Simulation summary

| crystal | symmetry | system | functional | remark | Δρ⊥/ρ0 (orbital, averaged over three axes, Bλ = 100 T·nm) [%] | Δρ⊥/ρ0 (orbital, averaged over three axes, Bλ = 1000 T·nm) [%] | three-axis-averaged longitudinal orbital magnetoresistance at Bλ = 100 T·nm [%] | three-axis-averaged longitudinal orbital magnetoresistance at Bλ = 1000 T·nm [%] |
|---|---|---|---|---|---|---|---|---|
| Li2PdAl | F-43m | r2SCAN structure | r²SCAN + Boltzmann transport with a constant mean free path | not checked against measurements | 0.44 | 18 | 0.18 | 6.1 |
| rock-salt YBi | Fm-3m | r2SCAN structure | PBEsol + Boltzmann transport with a constant mean free path | not checked against measurements; without dispersion, so weakly bound layers or chains may lie too far apart | 1.4 | 78 | 0.12 | 2.1 |
| Pt2ZrIn | Fm-3m | r2SCAN structure | r²SCAN + Boltzmann transport with a constant mean free path | not checked against measurements; the lattice has imaginary phonons at 295 K in one or more functionals | 1.5 | 47 | 0.96 | 19 |
| LiAu3 | Pm-3m | r2SCAN structure | PBEsol + Boltzmann transport with a constant mean free path | not checked against measurements | 2.8 | 56 | 0.55 | 13 |